Compound	Symmetry	Case	Theory	Remark	Isotropic ²⁷Al hyperfine coupling a [MHz]	Axial ²⁷Al hyperfine coupling b (A∥ = a + 2b) [MHz]
wurtzite AlN	P63mc	Ca on Al's site next to Ti on Al's site, charge +1, spin 1/2, about C1 symmetry, nucleus: Al with 4 N at 1.85 to 1.90 Å, 1.9 Å from the atom with the most spin, the higher in isotropic coupling's size of 2 such	HSE06 hybrid DFT	the isotropic part lacks core polarization	-28.6	0.87
theta-aluminum(III) oxide	-	V_{O}–V_{O}, charge +1, spin 1/2, on the O site with 3 Al at a mean 1.83 Å and the O site with 3 Al at a mean 1.79 Å, about C1 symmetry, nucleus: Al with 5 O at 1.84 to 1.96 Å, 3.48 Å from the atom with the most spin	DD-PBE0 on HSE06 geometries	this charge is never the stable one; the isotropic part lacks core polarization	63.5	7.18